DFT results

Cu2MoWO7 (P-1); r2SCAN+rVV10 (remark: doubtful: it includes the strain energy of another functional's geometry); alloy formation enthalpy from the P-1 parent compounds Cu2Mo2O7 and Cu2W2O7 -3.673 meV per atom